First-principles data

Crystal  Space group  Functional  Shortest distance between two atoms [Å]
CsReN2F2  C2/c  DFT-PBEsol  1.736
monoclinic LuInO₃  C2/m  DFT-PBE  2.082
monoclinic Sn₂Ge₃S₂Te₃  Cm  DFT-PBEsol  2.553
monoclinic Na₂ZnHfO₄  C2/m  DFT-r2SCAN  2.091
monoclinic CoAsP  P2₁  DFT-PBE  2.238
Ga4PAsSb2  Cm  DFT-PBEsol  2.363
monoclinic AgCu  C2/m  DFT-r2SCAN  2.486
monoclinic NiCu₄Al₅  Cm  DFT-PBE  2.350
monoclinic Ti₃CN₂  C2/c  DFT-PBEsol  2.095
monoclinic In₂AlPAs₂  Cm  DFT (LDA)  2.344
monoclinic AgGaSSe  Cc  DFT-PBEsol  2.318
monoclinic Ti₂CN  C2/m  DFT-PBEsol  2.114